compound  case  functional  remark  out-of-plane polarization in the film's middle as a share of the bulk's [%]
wurtzite-type AlN(0001) capacitor with Al-terminated CoAl(001) electrodes at zero bias  8 cation planes thick, CsCl-type CoAl strained to fit the film, abrupt single-domain model  r²SCAN+rVV10  not checked against measurements  102
MFM capacitor at V = 0 (film: Pca21 Hf0.5Zr0.5O2 (001), both electrodes: W (110))  8 cation planes thick, ordered alloy, bcc W strained to fit the film, abrupt single-domain model, polarization counted from cubic fluorite, with Al in place of all the outermost cations and 1/2 O removed for each outermost cation at its top interface, polarized away from the top interface  r²SCAN+rVV10  not checked against measurements  93